| compound | symmetry | system | method | remark | result |
|---|---|---|---|---|---|
| the gas-phase dissociative ionization e⁻ + CFCl2 → CCl2 + F⁺ + 2 e⁻ | - | - | B2GP-PLYP-D3(BJ)//ωB97X-D3(BJ) | not checked against measurements | thermodynamic energy threshold E<sub>thr</sub> at 0 K 21.56 eV |
| beta-Ga2O3 | C2/m | vacancy of O next to interstitial H, on the O site with 4 Ga neighbours at a mean 2.01 Å, net spin 0 μB at charge +3 and 1 μB at charge +2, in a metastable form at charge +2 | DFT-HSE06 | one charge is never the lowest (negative U); the pair isn't bound at some charges | charge-state transition level (3+/2+) referenced to the VBM 3.59 eV; charge-state transition level (3+/2+) under the CBM 0.62 eV |
| SiMe2(NMe2)2 adsorbed on hydroxylated monoclinic HfO2(-111), with 2.3 terminal OH, 2.3 bridging OH and 2.3 H2O per nm² | - | adsorbed without dissociation, 0.76/nm² | r2SCAN+rVV10 | not checked against measurements | electronic adsorption energy ΔE<sub>ads</sub>, exothermic negative -0.92 eV |
| bare Co(0001) | - | reaction MoCl5 → MoCl4* + Cl* at a full inhibitor layer of bis(dimethylamino)dimethylsilane (bound by SiMe2(NMe2)2 → SiC6H17N2* + ½ H2; 0.7 per nm²), 1.47 nm² cell | r2SCAN+rVV10 | other bonds change too | interatomic distance between the reacting molybdenum and chlorine atoms at the transition state 2.97 Å; interatomic distance between the reacting chlorine and cobalt atoms at the transition state 2.35 Å |
| gaseous InF3(py) | - | name: trifluoro(pyridine)indium | ωB97X-D3(BJ) | - | zero-point energy correction 2.644 eV |
| polar orthorhombic Hf<sub>0.25</sub>Zr<sub>0.75</sub>O<sub>2</sub> with Ge substituting for 6.25% of the cations | - | no applied stress, one SQS realization with cell contents Zr<sub>23</sub>Hf<sub>7</sub>Ge<sub>2</sub>O<sub>64</sub> | DFT-HSE06 | not checked against measurements | K<sub>VRH</sub> 178 GPa; G<sub>H</sub> 88 GPa |
| AlN(10-10), with one NH2 on each top Al and one H on each top N | - | band of the symmetric N-H stretch of weakly hydrogen-bonded NH2 bonded to Al (3 modes per cell) at the reacting site after the step N-H* + HfCl4 → N-HfCl3* + HCl, 0.9 nm² cell | DFT-PBEsol | the product may have lower forms | intensity-weighted mean harmonic frequency 3354 cm-1 |
| amorphous InGaZnO_x (In/Ga/Zn molar ratio 2/2/1) | - | O atom (bonded to 2 In and 1 Ga at 1.82 to 2.11 Å), defect-free, melt-quenched sample 3 | DFT-r2SCAN | such values missed their lab check; a learned potential made the glass | ¹⁷O quadrupolar coupling constant C_Q 5.09 MHz; η (EFG) 0.27 |
| substrate-free Hf<sub>0.5</sub>Zr<sub>0.5</sub>O<sub>2</sub> film with a thickness of 6 cation layers, cut parallel to the (010) plane of the polar Pca21 crystal | - | (1×2) surface cell, no adsorbates, polar axis along [001], Hf and Zr on alternating planes | PBEsol on r2SCAN+rVV10 geometries | not checked against measurements | relative energy of the parent bulk polymorph, referenced to bulk monoclinic P21/c 55.2 meV per cation |
| one adsorbed Ru atom on an Os(0001) substrate | - | - | transition-state theory on PBEsol with r2SCAN+rVV10's prefactor | the same calculation in r2SCAN+rVV10 missed its lab check on barriers; functionals disagree on its spin | single-path hopping rate in the most favorable direction at 25 °C 23 s⁻¹; single-path hopping rate in the most favorable direction at 100 °C 4000 s⁻¹; single-path hopping rate in the most favorable direction at 250 °C 1.4e+06 s⁻¹; single-path hopping rate in the most favorable direction at 400 °C 3.6e+07 s⁻¹ |
| gaseous BCl(NMe3)⁺ | - | doublet, cation of: chloro(trimethylamine)boron | ωB97X-D3(BJ) | - | B Hirshfeld charge 0.21 e; Cl Hirshfeld charge 0.08 e; Hirshfeld charge on the trimethylamine ligand 0.71 e; Hirshfeld spin density on B 0.74; Hirshfeld spin density on Cl 0.12; Hirshfeld spin population on the trimethylamine ligand 0.14 |
| an isolated pair of neutral Y and Os atoms | - | lowest electronic state found, positive if the Os end is positive | scalar-relativistic r2SCAN | - | electric dipole moment at an internuclear distance of 0.8 Å -3.31 D; electric dipole moment at an internuclear distance of 0.9 Å -2.63 D; electric dipole moment at an internuclear distance of 1 Å -2.99 D; electric dipole moment at an internuclear distance of 1.1 Å -3.51 D; electric dipole moment at an internuclear distance of 1.2 Å -3.95 D; electric dipole moment at an internuclear distance of 1.3 Å -4.32 D |
| adsorbate-free In<sub>2</sub>O<sub>3</sub>(111) (bixbyite) | - | ligand transfer O* + SOCl2 → O-SOCl* + Cl*, which hands Cl to a top In atom (originally bonded to 5 O), periodic surface cell, 1.78 nm² in area | ωB97M-V//r2SCAN+rVV10 | not checked against measurements | adsorption energy before reaction (negative if bound) -1.04 eV |
| W(001)/orthorhombic Hf<sub>0.5</sub>Zr<sub>0.5</sub>O<sub>2</sub>/W(001) stack with 6.0 extra O atoms per nm² | - | model's 5 W atoms bonded to eight W and two O in the electrode in a stack | PBEsol on r2SCAN geometries | atoms' shifts narrowly missed their lab check; one small model of the interface; the stack has a lower, rebuilt form | mean initial-state W 4f CLS relative to the average BE in the electrode interior 0.54 eV; W 4f ΔBE (initial state, min) vs. the electrode-interior average 0.44 eV; highest initial-state W 4f chemical shift referenced to the mean peak position inside the electrode 0.59 eV |
| single Nb atom on freestanding monolayer h-BN with one B vacancy | - | - | r2SCAN+rVV10 | not checked against measurements; assumes that the spin changes freely; leaving the opening costs more | out-of-plane migration barrier through the layer from the landing site 1.54 eV |
| gaseous GeH2(OMe)2 | - | name: dimethoxygermane | B2GP-PLYP-D3(BJ)//ωB97X-D3(BJ) | not checked against measurements | vertical ionization energy 10.25 eV; adiabatic ionization potential 9.57 eV |